Calculated properties

Calculations on a C atom (bonded to 1 C at 1.29 Å and 3 Si at 1.95 to 2.04 Å; bonded to the added C; 3.4 Å into the 4H-SiC from the interface at the C face (000-1) of 4H-SiC) at interstitial C (charge +2; 2.3 Å into the 4H-SiC from the interface at the C face (000-1) of 4H-SiC) in a stack of SiO2 on the polar faces of 4H-SiC with r²SCAN ΔSCF on HSE06 geometries (remark: atoms' shifts narrowly missed their lab check; one small model of the interface; a final state kept from drawing electrons into an empty level) yield a ΔE_B(C 1s) relative to the same atom in the defect-free system of 2.92 eV.
Calculations on a C atom (in C2H5S; bonded to 3 H and C) of reacted EtSH (split into C2H5S (on Mo) and H (on Mo)) on Mo(110), with half a layer of O in threefold hollows (2×1) (coverage 0.89 per nm²) with RPBE ΔSCF on r²SCAN+rVV10 geometries (remark: not checked against measurements; other products may be lower; the hole is probably overscreened in this small cell) yield a core-level C 1s binding-energy shift (relative to C bonded to 3 H and C in gaseous EtSH, after adding the adsorbate-free surface's work function) of -0.91 eV.
Calculations on a C atom (bonded to 2 H, N and C; one of 4 alike) of intact adsorbed Hf(NEtMe)4 on bare alpha-Al2O3 (0001) (coverage 0.73 per nm²) with PBEsol ΔSCF on r²SCAN+rVV10 geometries (remark: not checked against measurements) yield a C 1s core-level shift with respect to C bound to 2 H, N and C in gaseous TEMAH of -0.32 eV.
Calculations on a C atom (in a molecule with no bond to the surface; bonded to 2 H and 2 C; one of 2 alike) of intact adsorbed BuOH on low-cristobalite SiO2 (101) facet terminated by single silanols at 4.9/nm² (coverage 0.61 per nm²) with PBEsol ΔSCF on r²SCAN+rVV10 geometries (remark: not checked against measurements) yield a core-level C 1s binding-energy shift (relative to C bonded to 2 H and 2 C in gaseous BuOH, 1.52 and 1.52 Å from its heavy neighbours) of -0.19 eV.
Calculations on a C atom (in C3H9Si; bonded to 3 H and Si; one of 3 alike) of the adsorbed product of the step O-H* + SiMe3Cl → O-SiMe3* + HCl on hydroxylated m-HfO2(-111) with terminal and bridging OH coverages of 2.3 and 2.3 nm⁻² (coverage 0.76 per nm²) with PBEsol ΔSCF on r²SCAN+rVV10 geometries (remark: not checked against measurements; the product may have lower forms) yield a C 1s XPS chemical shift vs. C bonded to 3 H and one Si in gas-phase TMCS of -1.08 eV.
With HSE06 ΔSCF on r²SCAN+rVV10 geometries, we obtain for a C atom (in C5H6F3O2; bonded to 2 C and O) of reacted trifluoroacetylacetone (enol) (turned into C5H6F3O2 (with H from the slab, on Si)) on hydrogen-passivated Si(100)-2×1 surface with a single H on every dimer atom (coverage 0.85 per nm²) (remark: not checked against measurements; other products may be lower) a core-level C 1s binding-energy shift (relative to C bonded to O and 2 C in gaseous Htfac, 1.31, 1.38 and 1.48 Å from its heavy neighbours) of -2.56 eV.
Calculations on a C atom (in C5HF6O2; bonded to O and 2 C; one of 2 alike) of reacted hexafluoroacetylacetone (enol) (split into C5HF6O2 (on Ga) and H (on O)) on amorphous InGaZnO4 surface at a coverage of 6.9 OH per nm² (coverage 0.86 per nm²) with HSE06 ΔSCF on r²SCAN+rVV10 geometries (remark: not checked against measurements; one small patch, and a learned potential made the glass; the surface is metastable, as it has a lower form; other products may be lower; less sure, as electrons probably drifted into a level that the hole pulls down) yield a C 1s core-level shift vs. gas-phase hexafluoroacetylacetone (reference C bonded to O and 2 C, 1.23, 1.43 and 1.54 Å from its non-H neighbours) of -1.88 eV.
Calculations on a C atom (in C6H15O3Si; bonded to 2 H, O and C; C-O 1.42 Å, C-C 1.51 Å; one of 2 alike) of reacted Si(OEt)4 (split into C6H15O3Si (on Ir and O) and C2H5O (on Ir)) on (2×2) phase of fcc-site O on Ir(111) at 1/4 ML coverage (coverage 0.98 per nm²) with r²SCAN ΔSCF on r²SCAN+rVV10 geometries (remark: not checked against measurements; other products may be lower) yield a core-level C 1s binding-energy shift (relative to C bonded to 2 H, O and C in gaseous Si(OEt)4, after adding the adsorbate-free surface's work function) of -0.66 eV, an initial-state part of the C 1s shift (relative to C bonded to 2 H, O and C in gaseous Si(OEt)4, after adding the adsorbate-free surface's work function) of 1.14 eV and a final-state (screening) part of the C 1s shift (relative to C bonded to 2 H, O and C in gaseous Si(OEt)4, after adding the adsorbate-free surface's work function) of -1.80 eV.
With PBEsol ΔSCF on r²SCAN+rVV10 geometries, we obtain for a C atom (in CHF3, which has no bond to the surface; bonded to H and 3 F) of reacted CF3 (turned into CHF3 (with H from the slab, with no bond to the surface)) on Ru(0001), with a full layer of H in fcc hollows (coverage 0.99 per nm²) (remark: not checked against measurements; other products may be lower) a C 1s binding energy shift relative to C bonded to 4 H in gas-phase CH4, with the work function of the adsorbate-free surface added of 5.82 eV.
With r²SCAN ΔSCF on r²SCAN+rVV10 geometries, we obtain for a C atom (in C7H10Pt; bonded to H and 2 C, and to 2 Co of the surface) of reacted Pt(MeCp)Me3 (split into C7H10Pt (on Co) and 2 × CH3 (on Co)) on pristine cobalt (0001) substrate (coverage 1.19 per nm²) (remark: not checked against measurements; other products may be lower) a core-level C 1s binding-energy shift (relative to C bonded to H, 2 C and Pt in gaseous Pt(MeCp)Me3, 1.41, 1.43 and 2.33 Å from its heavy neighbours, after adding the adsorbate-free surface's work function) of -1.08 eV, an initial-state part of the C 1s shift (relative to C bonded to H, 2 C and Pt in gaseous Pt(MeCp)Me3, 1.41, 1.43 and 2.33 Å from its heavy neighbours, after adding the adsorbate-free surface's work function) of 1.44 eV and a final-state (screening) part of the C 1s shift (relative to C bonded to H, 2 C and Pt in gaseous Pt(MeCp)Me3, 1.41, 1.43 and 2.33 Å from its heavy neighbours, after adding the adsorbate-free surface's work function) of -2.52 eV.
With PBEsol ΔSCF on r²SCAN+rVV10 geometries, we obtain for a C atom (in C5H13AlO; bonded to 3 H and C; one of 2 alike) of reacted AlMe2(OiPr) (inserted into a surface Ge-Si bond) on hydrogen-passivated Si0.5Ge0.5(100)-2×1 surface (one H on each dimer atom) (coverage 0.82 per nm²) (remark: not checked against measurements; one random arrangement of the alloy; other products may be lower) a C 1s XPS chemical shift vs. C bonded to 3 H and one C in gaseous Me2Al(OiPr) of -0.46 eV.
Calculations on a C atom (in C5HF6O2; bonded to 3 F and C; C-F 1.33 to 1.35 Å, C-C 1.56 Å) of reacted hexafluoroacetylacetone (enol) (split into C5HF6O2 (on Ga and O) and H (on O)) on clean β-Ga2O3(010) surface (coverage 0.73 per nm²) with PBEsol ΔSCF on r²SCAN+rVV10 geometries (remark: not checked against measurements; the surface is metastable, as it has a lower form; other products may be lower) yield a C 1s XPS chemical shift vs. gas-phase Hhfac (reference C bound to 3 F and C, heavy-neighbor distances 1.32, 1.34, 1.35 and 1.54 Å) of -1.29 eV.